First-principles data

Q: What does r2SCAN+rVV10 give for PbCdTeO6 in P-31c, no. 163?
A: The net moment is 0.00 μB/atom.

Q: What does derived from HSE06, and from the study of a defect (r2SCAN+rVV10, against HSE06's band edges, with one trapped carrier's self-interaction removed) give for the Li_Zn defect in Cd2Zn2PSe2Br in Pc, no. 7?
A: The distance of the dopant's acceptor level from the nearer band edge is 0.80 eV.

Q: What does DFT (r2SCAN) give for the (111) surface of Co2ZrAl in Fm-3m?
A: The surface energy is 2.51 J/m2.

Task: estimate the DFT (r2SCAN) result for the (130) surface plane of Sc3O4 in Cmcm, no. 63.
Answer: work function 2.36 eV